crystal	space group	theory	average volume per atom [A^3/atom]
Sm2Mn3Ir9	Cmcm	DFT-PBE	16.3